thallium vanadium oxide (TlV3O6) (space group #11) was studied in r2SCAN, where its density equals 5.05 g/cc, its energy above the lowest-energy combination of other phases equals 93 meV per atom and its cohesive energy per atom equals 5.63 eV/atom.

hafnium molybdenum oxide (HfMoO4) (space group #109) was studied in r2SCAN, where its maximum local moment m_max equals 1.13 μ_B, its net magnetization equals 0.32 T, its abs(P(EF)) equals 100 % and its energy gain of the FM state over the most stable alternative spin configuration equals 20 meV per magnetic atom.

HfGe2 (hafnium digermanide) (space group #59) was studied in r2SCAN, where its formation energy per atom equals -0.39 eV/atom.

Within r2SCAN+rVV10, sodium scandium ruthenium iodide (NaSc6RuI12) (space group #1) is found to have a rigidity modulus of 14 GPa and an E-modulus of 34 GPa.

BiMgTeI3 (space group #156) was studied in r2SCAN+rVV10, where its rigidity modulus equals 10 GPa and its E-modulus equals 26 GPa.

Within HSE06, bismuth scandium oxide (Bi5Sc3O12) (space group #217) is found to have a calculated Eg of 3.72 eV.

Within r2SCAN+U, Rh2Mo3O12 (space group Cmmm) (remark: the magnetic order is undecided) is found to have a maximum local moment m_max of 0.63 μ_B, a net magnetization of 0.01 T, an abs(P(EF)) of 24 % and an energy gain of the FM state over the most stable alternative spin configuration of 0.0 meV per magnetic atom.

Mo7TcGe8Si8 (space group #107) was studied in r2SCAN, where its rigidity modulus equals 161 GPa and its E-modulus equals 378 GPa.

Within r2SCAN, zirconium tin technetium oxide (Zr12Sn3TcO32) (space group #42) (remark: the magnetic order is undecided) is found to have a magnetic moment per atom of 0.06 μ_B/atom.

Within r2SCAN, the (211) surface of lanthanum copper antimonide (La6Cu5Sb8) (space group #17) is found to have a specific surface energy of 0.90 J/m2.

barium lanthanum rhenium oxide (Ba2LaReO6) (space group #2) was studied in r2SCAN, where its rigidity modulus equals 28 GPa and its E-modulus equals 78 GPa.

Within r2SCAN, radium zirconium nitride (Ra2Zr6N9) (space group #162) is found to have a magnetic moment per atom of 0.00 μ_B/atom.

TaRh3Al2 intermetallic (space group #123) was studied in r2SCAN, where its formation energy per atom equals -0.97 eV/atom.

iron aluminum nitride (FeAlN2) (space group #156) was studied in r2SCAN, where its rigidity modulus equals 91 GPa and its E-modulus equals 237 GPa.

The (11-21) surface of Mg3BeGa5 (space group P-62m) was studied in r2SCAN, where its specific surface energy equals 0.74 J/m2.

Within the study of a defect (r2SCAN+rVV10, against HSE06's band edges), Ge on the As site (GeAs) in orpiment (arsenic trisulfide) is found to have a formation energy of the defect with the Fermi level at mid-gap, under growth conditions that favour it of 0.94 eV.

Within r2SCAN+rVV10, the (10-1) surface of holmium erbium osmium boride (HoErOs2B4) (space group #11) is found to have an electron work function of 2.71 eV.

Al9O(TeO6)4(OH) (space group Cm) was studied in r2SCAN, where its magnetic moment per atom equals 0.00 μ_B/atom.

Within r2SCAN, sodium titanium molybdenum oxide (Na2TiMoO6) (space group #163) is found to have a density of 3.90 g/cc and a cohesive energy per atom of 5.43 eV/atom.

lead lutetium tantalum oxide (Pb2Lu5Ta17O54) (space group #1) was studied in r2SCANh, where its formation energy per atom equals -3.08 eV/atom.

Rh3Sn intermetallic (space group #221) was studied in r2SCAN, where its density equals 11.75 g/cc, its energy above the lowest-energy combination of other phases equals 44 meV per atom, its cohesive energy per atom equals 5.14 eV/atom and its D(EF) equals 0.89 per eV per atom.

Within G₀W₀@r2SCAN (with r2SCAN's spin-orbit coupling added), ordered SiTe0.5Se1.5 (space group #102) is found to have a calculated G0W0+SOC direct band gap of 1.95 eV and a calculated minimum direct gap minus fundamental gap from G0W0 with spin-orbit coupling of 0.43 eV.

Within r2SCAN, neodymium nickel phosphide (Nd2Ni12P7) (space group #174) is found to have a density of 7.61 g/cc, an energy above the lowest-energy combination of other phases of 25 meV per atom and a D(EF) of 0.44 per eV per atom.

Within derived from a search for surface states (r2SCAN), ZnAl2P2S (space group #156) is found to have a fraction of the bulk semilocal band gap retained at the surface of 72 %.

orthorhombic perovskite scandium aluminate was studied in r2SCAN+rVV10, where its density equals 4.32 g/cc, its energy above the lowest-energy combination of other phases equals 4 meV per atom and its cohesive energy per atom equals 6.94 eV/atom. In experiments on it, the density is 4.28 g/cm³ (perovskite).

sodium yttrium niobium oxide (Na4YNbO6) (space group #5) was studied in PBEsol, where its magnetic moment per atom equals 0.00 μ_B/atom.

Within the study of doping limits (r2SCAN+rVV10, against HSE06's band edges), NaSiSe2 (space group #2) is found to have an n-type doping limit (E_CBM − EF) of 0.38 eV, a p-type doping limit above the VBM of 0.47 eV and a doping limit (lesser of n-type and p-type) of 0.38 eV.

Within HSE06, Ti12O23(O2) (space group #8) is found to have a calculated smallest valence-to-conduction band separation at the same k-point of 3.90 eV.

Within r2SCAN+rVV10, tungsten telluride (W3Te4) (space group #148) is found to have a B0 of 44 GPa.

mercury cadmium telluride (Hg4Cd30Te) (space group #143) was studied in r2SCAN, where its density equals 8.72 g/cc, its energy above the lowest-energy combination of other phases equals 25 meV per atom, its cohesive energy per atom equals 1.04 eV/atom and its D(EF) equals 0.25 per eV per atom.

Within r2SCAN+rVV10, Al4PS2Br5 (space group #36) is found to have a rigidity modulus of 12 GPa and an E-modulus of 29 GPa.

Within PBEsol, Ba31YO31N (space group #12) is found to have a density of 6.14 g/cc and an energy above the lowest-energy combination of other phases of 21 meV per atom.